Calculations on CuLaS2 (space group P3m1) (+1.5% shear strain between [0001] and [1-100]) with DFT (PBEsol) (remark: without LO-TO splitting) yield a highest zone-center phonon frequency of 326 cm⁻¹. Calculations on Ni3Sn4 (space group C2/m) (+3.6% shear strain between [010] and [100]) with DFT-LDA (remark: without LO-TO splitting) yield a highest zone-center phonon frequency of 248 cm⁻¹. With r2SCAN meta-GGA, we obtain for Sc2MnIr2Sn (space group P-3m1) (remark: without LO-TO splitting) a highest zone-center phonon frequency of 270 cm⁻¹. With r2SCAN meta-GGA, we obtain for CoFe2NiPd2 (space group P4mm) (remark: without LO-TO splitting) a highest zone-center phonon frequency of 259 cm⁻¹. With HSE06 hybrid DFT, we obtain for Ca2O10SiSnTi2 (space group C2) (+2.25% biaxial strain in the (010) plane, other dimensions held) (remark: without LO-TO splitting) a highest zone-center phonon frequency of 915 cm⁻¹. Calculations on Cu2GaRh (space group P4/mmm) (+1% uniaxial strain along [110]) with HSE06 hybrid DFT (remark: without LO-TO splitting) yield a highest zone-center phonon frequency of 237 cm⁻¹. With DFT (PBEsol), we obtain for BaCuFP (space group P4/nmm) (on the lattice of BaMnPF) (remark: without LO-TO splitting) a highest zone-center phonon frequency of 303 cm⁻¹. Calculations on AlAs4BGaIn (space group Pm) with PET-OMat-S (machine-learned potential) (remark: without LO-TO splitting) yield a highest zone-center phonon frequency of 544 cm⁻¹. With r²SCAN+D3(BJ), we obtain for CSe2V2 (space group R-3m) (on the lattice of Nb2CSe2) (remark: without LO-TO splitting) a highest zone-center phonon frequency of 502 cm⁻¹. With DFT (PBEsol), we obtain for Au3Ta2 (space group P4/nmm) (remark: without LO-TO splitting) a highest zone-center phonon frequency of 160 cm⁻¹. Calculations on BaLaSi2Zn2 (space group P-3m1) with DFT (PBEsol) (remark: without LO-TO splitting) yield a highest zone-center phonon frequency of 307 cm⁻¹. With DFT (PBEsol), we obtain for KORb (space group F-43m) (remark: without LO-TO splitting) a highest zone-center phonon frequency of 189 cm⁻¹. With r2SCAN meta-GGA, we obtain for In2Ir (space group I4/mcm) (remark: without LO-TO splitting) a highest zone-center phonon frequency of 200 cm⁻¹. Calculations on cubic perovskite BaMoO3 (space group Pm-3m) (+2.4% biaxial strain in the (001) plane) with DFT (PBEsol) (remark: without LO-TO splitting) yield a highest zone-center phonon frequency of 596 cm⁻¹. With r2SCAN meta-GGA, we obtain for ilmenite-type NaNbO3 (space group R-3) (-2% biaxial strain in the (0001) plane) (remark: without LO-TO splitting) a highest zone-center phonon frequency of 814 cm⁻¹. Calculations on HgInPTe (space group R3m) (-1.5% biaxial strain in the (10-10) plane) with DFT (PBEsol) (remark: without LO-TO splitting) yield a highest zone-center phonon frequency of 295 cm⁻¹. Calculations on Al5AsSb4 (space group R3m) (+0.75% shear strain between [0001] and [11-20]) with r2SCAN meta-GGA (remark: without LO-TO splitting) yield a highest zone-center phonon frequency of 359 cm⁻¹. With r2SCAN meta-GGA, we obtain for As2AuIn3Te2 (space group P-4m2) (+6.75% shear strain between [110] and [001]) (remark: without LO-TO splitting) a highest zone-center phonon frequency of 210 cm⁻¹. Calculations on CaCu2S4Si (space group I-42m) with r2SCAN meta-GGA (remark: without LO-TO splitting) yield a highest zone-center phonon frequency of 515 cm⁻¹. Calculations on Br3HgLi (space group C2/m) (-0.5% biaxial strain in the (001) plane) with rVV10 (remark: without LO-TO splitting) yield a highest zone-center phonon frequency of 272 cm⁻¹. With DFT-LDA, we obtain for H6O2ICl (space group R3m) (remark: doubtful: it relaxed to a cell whose proportions differ from the given one's by over 8%; without LO-TO splitting) a highest zone-center phonon frequency of 2858 cm⁻¹. Calculations on Cd4SSe2Te (space group Amm2) with PET-OMAD-S (machine-learned potential) (remark: without LO-TO splitting) yield a highest zone-center phonon frequency of 249 cm⁻¹. Calculations on Au3CdY4 (space group P4/mmm) (on the lattice of Y4Au3Zn) with r2SCAN meta-GGA (remark: without LO-TO splitting) yield a highest zone-center phonon frequency of 184 cm⁻¹. With DFT (PBEsol), we obtain for AuLuO2 (space group R-3m) (remark: without LO-TO splitting) a highest zone-center phonon frequency of 663 cm⁻¹. With PET-OMAD-S (machine-learned potential), we obtain for As2Au2Sr (space group I4/mmm) (remark: without LO-TO splitting) a highest zone-center phonon frequency of 192 cm⁻¹. Calculations on IrAl5 (space group Pmmm) (+0.8% biaxial strain in the (010) plane) with PET-OMAD-S (machine-learned potential) (remark: without LO-TO splitting) yield a highest zone-center phonon frequency of 394 cm⁻¹. Calculations on SiTi (space group P63/mmc) with HISS (remark: without LO-TO splitting) yield a highest zone-center phonon frequency of 451 cm⁻¹. With DFT (PBEsol), we obtain for AgOTe (space group P1) (remark: without LO-TO splitting) a highest zone-center phonon frequency of 619 cm⁻¹. Calculations on CoIrRuTa (space group Pmmm) with PET-OMat-S (machine-learned potential) (remark: without LO-TO splitting) yield a highest zone-center phonon frequency of 205 cm⁻¹. Calculations on RbAgAlF6 (space group C2) with SevenNet-l3i5 (machine-learned potential) (remark: doubtful; without LO-TO splitting) yield a highest zone-center phonon frequency of 513 cm⁻¹. Calculations on B2V (space group R-3m) with DFT (PBEsol) (remark: without LO-TO splitting) yield a highest zone-center phonon frequency of 733 cm⁻¹. Calculations on Ga2Se3TeTl2 (space group R3m) (+2.4% biaxial strain in the (0001) plane, other dimensions held) with r²SCAN+D3(BJ) (remark: without LO-TO splitting) yield a highest zone-center phonon frequency of 274 cm⁻¹.